Computed values

trigonal ZrMoCN in P-3m1 (under biaxial strain of -3% in the (0001) plane) was studied in PET-MAD-S 1.6 (machine-learned potential), where its E_strain equals 24.68 meV atom⁻¹ and its average in-plane stress (tensile positive) equals -11.47 GPa.
In3PAsSb in Cm (+1.5% biaxial strain in the (001) plane) was studied in optB88-vdW, where its E_strain equals 3.274 meV atom⁻¹ and its average in-plane stress (tensile positive) equals 1.100 GPa.
monoclinic Fe2Pt3Ni3 in C2/m (under biaxial strain of +1% in the (001) plane) was studied in MACE-MPA-0 (machine-learned potential), where its E_strain equals 2.768 meV atom⁻¹ and its average in-plane stress (tensile positive) equals 3.296 GPa.
hexagonal WMoTe4 in P-6m2 (under biaxial strain of +1.5% in the (0001) plane) was studied in DFT-LDA, where its E_strain equals 5.853 meV atom⁻¹ and its average in-plane stress (tensile positive) equals 2.539 GPa.
Within PBE+D3(BJ), Al2Se2ClBr in Pmm2 (+1.2% biaxial strain in the (001) plane) is found to have an E_strain of 2.427 meV atom⁻¹ and an average in-plane stress (tensile positive) of 1.495 GPa.
Within MACE-MPA-0+D3(BJ) (machine-learned potential), K2NaAlF6 in Fm-3m (+1.5% biaxial strain in the (111) plane, other dimensions held) is found to have an E_strain of 1.955 meV atom⁻¹ and an average in-plane stress (tensile positive) of 1.484 GPa.
Within r2SCAN meta-GGA, monoclinic TaPO5 in C2/c ((100) in-plane biaxial strain of -3.6%, no out-of-plane cell relaxation) is found to have an E_strain of 26.54 meV atom⁻¹ and an average in-plane stress (tensile positive) of -9.303 GPa.
Within DFT (PBEsol), tetragonal NbW2Ge3Si3 in I4mm (under biaxial strain of -1% in the (100) plane) (remark: doubtful) is found to have an E_strain of 3.176 meV atom⁻¹.
orthorhombic Ga2AlSb3 in Imm2 (-3% uniaxial deformation along [100]) was studied in PET-OMat-S (machine-learned potential), where its E_strain equals 6.948 meV atom⁻¹ and its uniaxial tensile stress (negative in compression) equals -2.470 GPa.
Within r2SCAN+D3(BJ), orthorhombic aluminum thiophosphate in I222 (under biaxial strain of +0.8% in the (001) plane) is found to have an E_strain of 0.558 meV atom⁻¹ and an average in-plane stress (tensile positive) of 0.494 GPa.
Within MACE-MPA-0 (machine-learned potential), cubic niobium monoxide in Pm-3m (under biaxial strain of -1% in the (001) plane) is found to have an E_strain of 4.211 meV atom⁻¹ and an average in-plane stress (tensile positive) of -5.442 GPa.
tetragonal barium yttrium tantalate in P4/mmm (uniaxial [110] strain of +2%, laterally clamped) was studied in DFT (PBEsol), where its E_strain equals 4.798 meV atom⁻¹ and its uniaxial tensile stress (negative in compression) equals 5.279 GPa.
Within MACE-MPA-0 (machine-learned potential), Ba2SrHfTi2O9 in Cmmm (+2% biaxial strain in the (001) plane) is found to have an E_strain of 10.07 meV atom⁻¹ and an average in-plane stress (tensile positive) of 5.754 GPa.
monoclinic WMo2S6 in Cm (+0.75% uniaxial deformation along [010]) was studied in PBE+D3(BJ), where its E_strain equals 0.610 meV atom⁻¹ and its uniaxial tensile stress (negative in compression) equals 1.625 GPa.
Within RPBE, trigonal strontium magnesium niobate in P-3m1 (+1% uniaxial deformation along [11-20]) (remark: doubtful: it includes the strain energy of another functional's geometry) is found to have an E_strain of -1.731 meV atom⁻¹.
cubic cesium antimonide in Fm-3m (under biaxial strain of +2.4% in the (110) plane) was studied in DFT (PBE), where its E_strain equals 3.300 meV atom⁻¹ and its average in-plane stress (tensile positive) equals 0.422 GPa.